NaLiHfO3 in C2/c, monoclinic; r2SCAN shifted to the HSE06 gap; direct absorption edge (α = 1 μm⁻¹) 6.56 eV; calculated absorption edge offset above E_g 0.40 eV; direct absorption edge (α = 10 μm⁻¹) 6.87 eV; linear absorption coefficient (direct transitions, 589 nm) 0.00 per μm; ideal solar cell efficiency η (thickness L = 0.5 μm, direct absorption) 0.0 %
BiBO3 in R-3c, rhombohedral; r2SCAN shifted to the HSE06 gap; direct absorption edge (α = 1 μm⁻¹) 4.47 eV; calculated absorption edge offset above E_g 0.76 eV; direct absorption edge (α = 10 μm⁻¹) 4.54 eV; linear absorption coefficient (direct transitions, 589 nm) 0.00 per μm; ideal solar cell efficiency η (thickness L = 0.5 μm, direct absorption) 0.0 %